First-principles data

With PET-OMat, on slabs that it relaxed and DFT didn't, we obtain for ZrS (P4/nmm, no. 129) a mean surface energy of the equilibrium shape, from slabs that a learned potential alone relaxed of 0.33 J/m², a share of the equilibrium shape on its main form of face, from slabs that a learned potential alone relaxed of 63 %, a flatness of the equilibrium shape, from slabs that a learned potential alone relaxed of 3.35, an elongation of the equilibrium shape, from slabs that a learned potential alone relaxed of 1 and a sphericity of the equilibrium shape, from slabs that a learned potential alone relaxed of 0.68.
Calculations on B2 MgLi (face: (1 0 0)) with PET-OMat, on slabs that it relaxed and DFT didn't yield a mean surface energy of the equilibrium shape, from slabs that a learned potential alone relaxed of 0.62 J/m², a share of the equilibrium shape on its main form of face, from slabs that a learned potential alone relaxed of 59 %, a flatness of the equilibrium shape, from slabs that a learned potential alone relaxed of 1, an elongation of the equilibrium shape, from slabs that a learned potential alone relaxed of 1, a sphericity of the equilibrium shape, from slabs that a learned potential alone relaxed of 0.96 and a share of the equilibrium shape on {100}, from slabs that a learned potential alone relaxed of 22 %.
Calculations on ZnGeF6 (R-3) with PET-OMat, on slabs that it relaxed and DFT didn't yield a mean surface energy of the equilibrium shape, from slabs that a learned potential alone relaxed of 0.31 J/m², a share of the equilibrium shape on its main form of face, from slabs that a learned potential alone relaxed of 98 %, a flatness of the equilibrium shape, from slabs that a learned potential alone relaxed of 1, an elongation of the equilibrium shape, from slabs that a learned potential alone relaxed of 1.08 and a sphericity of the equilibrium shape, from slabs that a learned potential alone relaxed of 0.81.
With PET-OMat, on slabs that it relaxed and DFT didn't, we obtain for U2O2TeS (P4mm) a mean surface energy of the equilibrium shape, from slabs that a learned potential alone relaxed of 0.28 J/m², a share of the equilibrium shape on its main form of face, from slabs that a learned potential alone relaxed of 76 %, a flatness of the equilibrium shape, from slabs that a learned potential alone relaxed of 6, an elongation of the equilibrium shape, from slabs that a learned potential alone relaxed of 1 and a sphericity of the equilibrium shape, from slabs that a learned potential alone relaxed of 0.57.
With PET-OMat, on slabs that it relaxed and DFT didn't, we obtain for Ruddlesden-Popper Zn2K3F7 a mean surface energy of the equilibrium shape, from slabs that a learned potential alone relaxed of 0.28 J/m², a share of the equilibrium shape on its main form of face, from slabs that a learned potential alone relaxed of 48 %, a flatness of the equilibrium shape, from slabs that a learned potential alone relaxed of 1.66, an elongation of the equilibrium shape, from slabs that a learned potential alone relaxed of 1 and a sphericity of the equilibrium shape, from slabs that a learned potential alone relaxed of 0.82.
With PET-OMat, on slabs that it relaxed and DFT didn't, we obtain for Rh2Mg2U (I4/mmm, no. 139) (face: (0 0 1)) a mean surface energy of the equilibrium shape, from slabs that a learned potential alone relaxed of 0.78 J/m², a share of the equilibrium shape on its main form of face, from slabs that a learned potential alone relaxed of 34 %, a flatness of the equilibrium shape, from slabs that a learned potential alone relaxed of 1.87, an elongation of the equilibrium shape, from slabs that a learned potential alone relaxed of 1, a sphericity of the equilibrium shape, from slabs that a learned potential alone relaxed of 0.87 and a share of the equilibrium shape on {001}, from slabs that a learned potential alone relaxed of 34 %.
With PET-OMat, on slabs that it relaxed and DFT didn't, we obtain for LaKS2 (R-3m, no. 166) a mean surface energy of the equilibrium shape, from slabs that a learned potential alone relaxed of 0.34 J/m², a share of the equilibrium shape on its main form of face, from slabs that a learned potential alone relaxed of 90 %, a flatness of the equilibrium shape, from slabs that a learned potential alone relaxed of 1.04, an elongation of the equilibrium shape, from slabs that a learned potential alone relaxed of 1 and a sphericity of the equilibrium shape, from slabs that a learned potential alone relaxed of 0.83.
Calculations on IrLiTe2 (P-3m1, no. 164) (face: (0 0 1)) with PET-OMat, on slabs that it relaxed and DFT didn't yield a mean surface energy of the equilibrium shape, from slabs that a learned potential alone relaxed of 0.45 J/m², a share of the equilibrium shape on its main form of face, from slabs that a learned potential alone relaxed of 38 %, a flatness of the equilibrium shape, from slabs that a learned potential alone relaxed of 1.96, an elongation of the equilibrium shape, from slabs that a learned potential alone relaxed of 1, a sphericity of the equilibrium shape, from slabs that a learned potential alone relaxed of 0.85 and a share of the equilibrium shape on {001}, from slabs that a learned potential alone relaxed of 30 %.
Calculations on IrRhLi2 (P-3m1, no. 164) (face: (0 0 1)) with PET-OMat, on slabs that it relaxed and DFT didn't yield a mean surface energy of the equilibrium shape, from slabs that a learned potential alone relaxed of 1.51 J/m², a share of the equilibrium shape on its main form of face, from slabs that a learned potential alone relaxed of 30 %, a flatness of the equilibrium shape, from slabs that a learned potential alone relaxed of 1.26, an elongation of the equilibrium shape, from slabs that a learned potential alone relaxed of 1, a sphericity of the equilibrium shape, from slabs that a learned potential alone relaxed of 0.93 and a share of the equilibrium shape on {001}, from slabs that a learned potential alone relaxed of 26 %.
With PET-OMat, on slabs that it relaxed and DFT didn't, we obtain for RhAg2O2 (P-3m1, no. 164) (face: (0 0 1)) a mean surface energy of the equilibrium shape, from slabs that a learned potential alone relaxed of 0.75 J/m², a share of the equilibrium shape on its main form of face, from slabs that a learned potential alone relaxed of 51 %, a flatness of the equilibrium shape, from slabs that a learned potential alone relaxed of 1.42, an elongation of the equilibrium shape, from slabs that a learned potential alone relaxed of 1, a sphericity of the equilibrium shape, from slabs that a learned potential alone relaxed of 0.88 and a share of the equilibrium shape on {001}, from slabs that a learned potential alone relaxed of 35 %.
With PET-OMat, on slabs that it relaxed and DFT didn't, we obtain for YAlO3 (R-3c) a mean surface energy of the equilibrium shape, from slabs that a learned potential alone relaxed of 1.23 J/m², a share of the equilibrium shape on its main form of face, from slabs that a learned potential alone relaxed of 47 %, a flatness of the equilibrium shape, from slabs that a learned potential alone relaxed of 1.02, an elongation of the equilibrium shape, from slabs that a learned potential alone relaxed of 1 and a sphericity of the equilibrium shape, from slabs that a learned potential alone relaxed of 0.94.
Calculations on Nb4N5 (I4/m) with PET-OMat, on slabs that it relaxed and DFT didn't yield a mean surface energy of the equilibrium shape, from slabs that a learned potential alone relaxed of 1.14 J/m², a share of the equilibrium shape on its main form of face, from slabs that a learned potential alone relaxed of 56 %, a flatness of the equilibrium shape, from slabs that a learned potential alone relaxed of 1.04, an elongation of the equilibrium shape, from slabs that a learned potential alone relaxed of 1 and a sphericity of the equilibrium shape, from slabs that a learned potential alone relaxed of 0.84.
Calculations on GaTlF6 (R-3, no. 148) with PET-OMat, on slabs that it relaxed and DFT didn't yield a mean surface energy of the equilibrium shape, from slabs that a learned potential alone relaxed of 0.52 J/m², a share of the equilibrium shape on its main form of face, from slabs that a learned potential alone relaxed of 32 %, a flatness of the equilibrium shape, from slabs that a learned potential alone relaxed of 1, an elongation of the equilibrium shape, from slabs that a learned potential alone relaxed of 1.08 and a sphericity of the equilibrium shape, from slabs that a learned potential alone relaxed of 0.95.
With PET-OMat, on slabs that it relaxed and DFT didn't, we obtain for calcite-type AlBO3 (face: (0 0 1)) a mean surface energy of the equilibrium shape, from slabs that a learned potential alone relaxed of 0.88 J/m², a share of the equilibrium shape on its main form of face, from slabs that a learned potential alone relaxed of 85 %, a flatness of the equilibrium shape, from slabs that a learned potential alone relaxed of 1.48, an elongation of the equilibrium shape, from slabs that a learned potential alone relaxed of 1, a sphericity of the equilibrium shape, from slabs that a learned potential alone relaxed of 0.84 and a share of the equilibrium shape on {001}, from slabs that a learned potential alone relaxed of 0.0 %.
Calculations on CeSrN2 (R-3m, no. 166) with PET-OMat, on slabs that it relaxed and DFT didn't yield a mean surface energy of the equilibrium shape, from slabs that a learned potential alone relaxed of 0.57 J/m², a share of the equilibrium shape on its main form of face, from slabs that a learned potential alone relaxed of 100 %, a flatness of the equilibrium shape, from slabs that a learned potential alone relaxed of 1, an elongation of the equilibrium shape, from slabs that a learned potential alone relaxed of 1.01 and a sphericity of the equilibrium shape, from slabs that a learned potential alone relaxed of 0.81.
Calculations on AlBa2KTe4 (I-42m, no. 121) (face: (0 0 1)) with PET-OMat, on slabs that it relaxed and DFT didn't yield a mean surface energy of the equilibrium shape, from slabs that a learned potential alone relaxed of 0.25 J/m², a share of the equilibrium shape on its main form of face, from slabs that a learned potential alone relaxed of 28 %, a flatness of the equilibrium shape, from slabs that a learned potential alone relaxed of 1.27, an elongation of the equilibrium shape, from slabs that a learned potential alone relaxed of 1, a sphericity of the equilibrium shape, from slabs that a learned potential alone relaxed of 0.96 and a share of the equilibrium shape on {001}, from slabs that a learned potential alone relaxed of 12 %.
Calculations on CaCu2O4 (I41/amd) (face: (0 0 1)) with PET-OMat, on slabs that it relaxed and DFT didn't yield a mean surface energy of the equilibrium shape, from slabs that a learned potential alone relaxed of 0.75 J/m², a share of the equilibrium shape on its main form of face, from slabs that a learned potential alone relaxed of 32 %, a flatness of the equilibrium shape, from slabs that a learned potential alone relaxed of 1.45, an elongation of the equilibrium shape, from slabs that a learned potential alone relaxed of 1, a sphericity of the equilibrium shape, from slabs that a learned potential alone relaxed of 0.93 and a share of the equilibrium shape on {001}, from slabs that a learned potential alone relaxed of 1 %.
Calculations on double perovskite CaBa2TeO6 with PET-OMat, on slabs that it relaxed and DFT didn't yield a mean surface energy of the equilibrium shape, from slabs that a learned potential alone relaxed of 1.00 J/m², a share of the equilibrium shape on its main form of face, from slabs that a learned potential alone relaxed of 34 %, a flatness of the equilibrium shape, from slabs that a learned potential alone relaxed of 1, an elongation of the equilibrium shape, from slabs that a learned potential alone relaxed of 1 and a sphericity of the equilibrium shape, from slabs that a learned potential alone relaxed of 0.97.
With PET-OMat, on slabs that it relaxed and DFT didn't, we obtain for xenotime YPO4 (I41/amd) a mean surface energy of the equilibrium shape, from slabs that a learned potential alone relaxed of 0.77 J/m², a share of the equilibrium shape on its main form of face, from slabs that a learned potential alone relaxed of 61 %, a flatness of the equilibrium shape, from slabs that a learned potential alone relaxed of 1, an elongation of the equilibrium shape, from slabs that a learned potential alone relaxed of 1.82 and a sphericity of the equilibrium shape, from slabs that a learned potential alone relaxed of 0.84.
Calculations on NpOCl (P4/nmm) (face: (0 0 1)) with PET-OMat, on slabs that it relaxed and DFT didn't yield a mean surface energy of the equilibrium shape, from slabs that a learned potential alone relaxed of 0.29 J/m², a share of the equilibrium shape on its main form of face, from slabs that a learned potential alone relaxed of 65 %, a flatness of the equilibrium shape, from slabs that a learned potential alone relaxed of 3.81, an elongation of the equilibrium shape, from slabs that a learned potential alone relaxed of 1, a sphericity of the equilibrium shape, from slabs that a learned potential alone relaxed of 0.69 and a share of the equilibrium shape on {001}, from slabs that a learned potential alone relaxed of 65 %.
With PET-OMat, on slabs that it relaxed and DFT didn't, we obtain for GaZn4 (P-3m1, no. 164) a mean surface energy of the equilibrium shape, from slabs that a learned potential alone relaxed of 0.44 J/m², a share of the equilibrium shape on its main form of face, from slabs that a learned potential alone relaxed of 44 %, a flatness of the equilibrium shape, from slabs that a learned potential alone relaxed of 1.32, an elongation of the equilibrium shape, from slabs that a learned potential alone relaxed of 1 and a sphericity of the equilibrium shape, from slabs that a learned potential alone relaxed of 0.90.
Calculations on AuKF4 (I4/mcm, no. 140) (face: (0 0 1)) with PET-OMat, on slabs that it relaxed and DFT didn't yield a mean surface energy of the equilibrium shape, from slabs that a learned potential alone relaxed of 0.18 J/m², a share of the equilibrium shape on its main form of face, from slabs that a learned potential alone relaxed of 50 %, a flatness of the equilibrium shape, from slabs that a learned potential alone relaxed of 1, an elongation of the equilibrium shape, from slabs that a learned potential alone relaxed of 1.23, a sphericity of the equilibrium shape, from slabs that a learned potential alone relaxed of 0.90 and a share of the equilibrium shape on {001}, from slabs that a learned potential alone relaxed of 15 %.
Calculations on Th2N2Se (P-3m1, no. 164) with PET-OMat, on slabs that it relaxed and DFT didn't yield a mean surface energy of the equilibrium shape, from slabs that a learned potential alone relaxed of 0.72 J/m², a share of the equilibrium shape on its main form of face, from slabs that a learned potential alone relaxed of 86 %, a flatness of the equilibrium shape, from slabs that a learned potential alone relaxed of 1, an elongation of the equilibrium shape, from slabs that a learned potential alone relaxed of 1.31 and a sphericity of the equilibrium shape, from slabs that a learned potential alone relaxed of 0.82.